DFT results

[DFT-r2SCAN] cobalt monosilicide (CoSi) in P2₁3, free-standing [111] nanowire (d = 0.59 nm), 20-atom Co₁₀Si₁₀ repeat unit (remark: this method missed its lab check on elements' work functions; magnetic here, unlike the bulk, perhaps spuriously): workfunction ϕ = 4.52 eV
[binary-encounter-Bethe (BEB) theory on Hartree-Fock orbitals with an ωB97M-V threshold] gaseous Ge(SiCl3)Cl3, name: trichloro(trichlorosilyl)germane (remark: not checked against measurements): electron-impact ionisation rate coefficient for Maxwellian electrons at kT = 2 eV = 2.6e-16 m³/s, electron-impact ionisation rate coefficient for Maxwellian electrons at kT = 3 eV = 2.9e-15 m³/s, electron-impact ionisation rate coefficient for Maxwellian electrons at kT = 5 eV = 2.4e-14 m³/s, electron-impact ionisation rate coefficient for Maxwellian electrons at kT = 10 eV = 1.4e-13 m³/s
[r2SCAN ΔSCF on r2SCAN+rVV10 geometries] dehydrated amorphous SiO₂ surface exposing strained silicon atoms and bearing 1.4 free OH groups per square nanometer, I atom (in HfI4; bonded to Hf, and to Si of the surface) of reacted HfI4 (inserted into a surface Si-O bond), adsorbate coverage of 0.69 per nm² (remark: not checked against measurements; one small patch, and a learned potential made the glass; the surface is metastable, as it has a lower form; other products may be lower): I 3d5/2 CLS vs. Hf-bonded I in gas-phase HfI₄ = -0.07 eV, I 3d5/2 BE shift, initial-state part (reference: I bonded to Hf in gas-phase HfI₄) = 0.50 eV, final-state contribution to the I 3d5/2 core-level shift relative to I bonded to Hf in gas-phase HfI₄ = -0.57 eV
[B3LYP-D4/C-PCM] the first intermediate in the aqueous cleavage of the Si-N bond of Si(NH2)2F-NHSiH3 (a cluster model of silicon nitride) by acetic acid, 3 further explicit waters, etchant at 1 mol/L, associative path; at this point: adduct: distance between the central Si and the leaving N = 1.717 Å, length of the new Si-O bond = 1.851 Å, bond angle between the newly attached and departing groups = 90 °
[optB88-vdW//rev-vdW-DF2] Al(C₂H₅)₂(ads) → Al(C₂H₅)(ads) + C₂H₅(ads) on mixed-terminated (Al/Ir) IrAl(110) (remark: this method puts whole depositions too far uphill): reaction energy for separately adsorbed reactants and products = -0.38 eV
[transition-state theory on rev-vdW-DF2//r2SCAN+rVV10 (no better than guessing on published processes)] uncovered Mo(110) compared with a NH₂/NH₃ (3:1)-terminated AlN(0001) surface, one group per top Al atom, initial uptake of MoO2Cl2 after the inhibitor butylphosphonic acid (100 Pa; a full layer wherever it stays), P_prec = 10 Pa (remark: this method missed its lab check on sticking probabilities; first steps on ideal surfaces, not a film's selectivity; the limits are for a further step that takes 1 s or no time; this approach missed its lab check on selectivity): lower bound on the orders of magnitude by which uptake is faster on Mo(110) than on AlN at 250 °C = -25.5, upper limit of the log10 uptake-rate ratio Mo(110)/AlN at 250 °C = -22.3
[DFT-HSE06] hafnium dioxide (HfO₂) in Pca2₁, Vac_Hf, charge -3, spin 1/2, about C1 symmetry, nucleus: Hf with 7 O at 2.02 to 2.24 Å, 2.11 Å from the atom with the most spin (remark: this charge is never the stable one; the electron may be partly the host's own; the isotropic part lacks core polarization): isotropic hyperfine coupling constant of ¹⁷⁷Hf = -21.1 MHz, axial part (A∥ − A_iso)/2 of the ¹⁷⁷Hf hyperfine tensor = 1.02 MHz
[TASK on r2SCAN+rVV10 geometries] short-circuited Ir(001)/Hf₀.₅Zr₀.₅O₂(001)/Ir(001) capacitor with the film in the ferroelectric Pca2_1 phase, thickness = 8 cation planes, ordered alloy configuration, misfit strain applied to the fcc Ir electrodes, abrupt interfaces and a single domain assumed, polarization w.r.t. nonpolar cubic fluorite (remark: the same calculation in HSE06 missed its lab check; the electrode is strained by up to 7.4%; an electrode reconstructed): n-type SBH (polarization away from the interface) = 2.69 eV, EC − EF at the interface that the polarisation points towards = 3.23 eV, hole Schottky barrier height with polarization pointing away from the interface = 2.65 eV, hole SBH at the interface on the head side of the polarization vector = 2.11 eV